Computed values

Formula  Space group  System  Method  Result
4H-SiC  -  Co substitutional on C, substitutional site 2a, coordination number 4 with Si ligands, mean bond length at the site 1.89 Å  r2SCAN meta-GGA  distance from the Co atom to its nearest neighbour, C (charge -1) 2.05 Å; displacement of the Co atom from the lattice site (charge -1) 1.61 Å
C  Fd-3m  Co on C's site  HSE06 hybrid DFT  distance from the Co atom to its nearest neighbour, C (charge +1) 1.72 Å; displacement of the Co atom from the lattice site (charge +1) 0.02 Å; distance from the Co atom to its nearest neighbour, C (charge 0) 1.73 Å; displacement of the Co atom from the lattice site (charge 0) 0.09 Å; distance from the Co atom to its nearest neighbour, C (charge -1) 1.74 Å; displacement of the Co atom from the lattice site (charge -1) 0.05 Å